Computed values

[vdW-DF-cx] 2H-NbTe2 (space group P63/mmc), neutral Te_i center, simulation box of 24 atoms: density of states within about 0.4 eV of the Fermi energy = 0.477 states/eV per atom
[DFT (LDA)] In3Se (space group R-3m): density of states within about 0.2 eV of the Fermi energy = 0.394 states/eV per atom, ⟨v_F⟩ = 9.020 10⁵ m/s
[hybrid DFT (HSE06)] Ba2ZrPdO6 (space group Fm-3m), Ti_Zr center, 1/4 substitution: theoretical maximum gap around the Fermi energy = 2.056 eV, theoretical E_LUMO − E_HOMO = 2.056 eV
[DFT (r2SCAN)] (001)-oriented pyrite-type FeTe2 surface, 15.4 Å thick: surface energy per unit area = 0.75 J/m2
[MS-PBEl] (10-10)-oriented wurtzite CdO surface, 12.6 Å thick: theoretical bandgap = 0.36 eV [experimental value: bulk CdO (Fm-3m): optical gap = 2.1 eV (mostly optical data, may exceed electronic gap)]
[WC] ordered Rb0.25K0.75Na0.5Li0.5Te (space group Fmm2): m_e* = 0.23 m₀
[optB88-vdW] (101)-oriented BaPbCl4 surface (space group P4/mmm), 8.2 Å thick: E_vac − E_VBM = 6.82 eV
[DFT (r2SCAN)] (001)-oriented FeAu4 surface (space group I4/mmm), 9.9 Å thick: WF = 5.08 eV
[PET-OMat-S (machine-learned potential)] BaAl2Sn2 (space group I4/mmm), neutral V_Ba center, pure-element reservoirs, 25-atom supercell: formation energy = 2.30 eV
[hybrid DFT (HSE06)] Cs2AgGaCl6 (space group Fm-3m): theoretical bandgap = 2.53 eV
[DFT (r2SCAN)] (010)-oriented Mn2SbVO6 surface (space group P21/c), 5.4 Å thick (remark: not the ground state): surface energy per unit area = 0.52 J/m2
[DFT (PBEsol)] La3Zn2 (space group I4/mmm): C33 = 47.13 GPa, C44 = 27.47 GPa, Poisson's ratio ν_H in the Hill approximation = 0.244, isotropic aggregate V_P = 3.135 km s⁻¹, transverse elastic wave velocity in the polycrystal = 1.824 km s⁻¹, elastic-constant Debye temperature T_D = 201.4 K
[r²SCAN-L] Au5Al (space group P-62m) (remark: doubtful: it includes the strain energy of another functional's geometry): formation energy from the elements = -0.08 eV atom⁻¹
[DFT (LDA)] IrCo (space group R-3m): density of states within about 0.2 eV of the Fermi energy = 1.224 states/eV per atom, ⟨v_F⟩ = 3.744 10⁵ m/s, spin polarisation near the Fermi level = -20.90 %, highest spin moment of any atom = 1.513 μB
[hybrid DFT (HSE06)] (110)-oriented TaIr surface (space group I41/amd), 9.6 Å thick: theoretical bandgap = 0.00 eV
[r²SCAN+SOC] Ta2MoN3 (space group P-62m): atomic volume = 11.2 Å^3/atom
[PET-OMat-S (machine-learned potential)] BaMgAsH (space group P3m1), Ge_As center, 1/9 substitution: substitution energy = 1.73 eV
[PET-OMAD-S (machine-learned potential)] Nb4W3Mo4 (space group C2/m): formation energy from the elements = -0.05 eV atom⁻¹
[HSEsol] AgAl7 (space group R-3m), (11-20) surface, 4.3 Å film: WF = 4.26 eV
[vdW-DF2] α-NbPd3, Ta_Nb center, 1/9 substitution (remark: doubtful: it includes the strain energy of another functional's geometry): substitution energy = -0.07 eV
[DFT (r2SCAN)] (010)-oriented TaCo2B4 surface (space group Immm), 7.8 Å thick: surface energy per unit area = 3.67 J/m2
[DFT (r2SCAN)] In4GaAlSb6 (space group Pmm2), Mg substituting for In (site 2 of 4), 1 in 8: cell parameter a = 5.471 angstrom, b = 5.881 angstrom, c = 9.664 angstrom, average distance from the impurity site to the 8 nearest atoms = 3.091 angstrom, per-atom volume change ΔV/V_0 = -1.078 %
[DFT (r2SCAN)] La2Cd2PSbO2 (space group P4mm), neutral V_La center (site 1 of 2), pure-element reservoirs, 32-atom supercell (remark: doubtful): formation energy = 7.20 eV
[PET-OMAD-S (machine-learned potential)] Sc3Ir2Cu (space group P4/mmm), (110) surface, 6.7 Å film: surface energy per unit area = 1.63 J/m2
[DFT (PBEsol)] (010)-oriented Ag2Pd3Sn surface (space group C2/m), 8.3 Å thick: density of states within about 0.2 eV of the Fermi energy = 0.416 states/eV per atom
[DFT (r2SCAN)] (110)-oriented Rb2PdF3Br surface (space group Amm2), 5.4 Å thick (remark: doubtful: the cells may differ in a second way, such as a distortion that only some of them made, so their differences needn't come from the stated change): surface energy per unit area = 0.28 J/m2
[hybrid DFT (HSE06)] Au2Ag3Pd5Sn2 (space group Cm): density of states within about 0.4 eV of the Fermi energy = 0.279 states/eV per atom
[PET-MAD-S 1.6 (machine-learned potential)] Ti9Zn3CN2 (space group P-3m1): atomic volume = 13.8 Å^3/atom
[DFT (PBEsol)] Si4C (space group I41/amd), (110) surface, 9.9 Å film: density of states within about 0.2 eV of the Fermi energy = 0.226 states/eV per atom
[hybrid DFT (HSE06)] CaHfSiO5 (space group C2/c): cell parameter a = 6.779 angstrom, b = 8.895 angstrom, c = 7.399 angstrom
[r²SCAN+D3(BJ)-ATM] Hf3Ti4C2N5 (space group R3m), O_N center (site 2 of 5), 20% O doping (remark: doubtful: the average over energy may be far from the value at the Fermi level itself, and can even change the other way): density of states within about 0.4 eV of the Fermi energy = 0.350 states/eV per atom
[SCAN+rVV10] (100)-oriented In2AlAs2Sb surface (space group I-4m2), 6.5 Å thick: conduction band minimum below the vacuum level = 4.67 eV